Simulation summary

We ran r2SCAN+U on MnFeO$_2$(OH)$_2$ (Cc, monoclinic) and found that its calculated E$_{gap}$ is 1.21 eV.

We ran r2SCAN on Ru$_4$Pt$_4$Sb (Pmma, orthorhombic) and found that its total magnetic moment per atom is 0.00 μB/atom.

We ran r2SCAN on LaPaAl$_2$ (Amm2, orthorhombic) and found that its formation energy per atom is -0.12 eV per atom.

We ran r2SCAN+rVV10 on Ca$_2$Cu$_3$O$_2$Cl$_4$ (I4/mmm, tetragonal) and found that its total magnetic moment per atom is 0.00 μB/atom.

We ran r2SCAN+rVV10 on RbCuSb$_2$Se$_3$S (Cmcm, orthorhombic) and found that its formation energy per atom is -0.52 eV per atom.

We ran r2SCAN+U on manganese(II) fluoride (Pmn2$_1$, orthorhombic) and found that its total magnetic moment per atom is 0.00 μB/atom.

When LiYO2 (phase not stated) is measured, the density is 4.12 g/cm³. We ran PBE on tetragonal LiYO$_2$ and found that its density ρ is 4.08 g/cm^3, its energy relative to competing phases is 27 meV per atom and its atomisation energy per atom is 5.92 eV per atom.

We ran PBE on TiVO4 (I41md) and found that its calculated E$_{gap}$ is 0.00 eV.

When Fr$_2$MnTeO$_6$ (P$\bar{6}$m2, hexagonal) is calculated with r2SCAN+U, the calculated E$_{gap}$ is 2.83 eV.

When Na$_8$Cd$_3$S$_7$ (Imm2, orthorhombic) is calculated with r2SCAN, the total magnetic moment per atom is 0.00 μB/atom.

When Hf2ReB6 (P6/mmm) is calculated with r2SCAN, the total magnetic moment per atom is 0.00 μB/atom.

When Li$_2$MnCl$_4$ (Cmmm, orthorhombic) is calculated with r2SCAN+rVV10, the volume is 19.2 A^3/atom.